Computed values

formula  space group  functional  remark  result
hexagonal ordered Si$_{0.5}$Ge$_{0.5}$  P6$_3$/mmc, hexagonal  GFN1-xTB (tight binding)  -  mean density of states in a window of roughly ±0.2 eV centred on E$_F$ 0.487 states/eV per atom; average Fermi velocity 6.343 10⁵ m/s; relative total energy (Cm phase taken as zero) 386.4 meV/atom
hexagonal Co1 Cu2 Sn1  P$\bar{6}$m2, hexagonal  DFT-r2SCAN  not the ground state; doubtful: the run may have ended in a false, metastable or unconverged electronic or spin state  mean density of states in a window of roughly ±0.2 eV centred on E$_F$ 0.725 states/eV per atom; average Fermi velocity 4.574 10⁵ m/s; spin polarization ratio near the Fermi energy -43.59 %; largest on-site spin moment 2.083 μB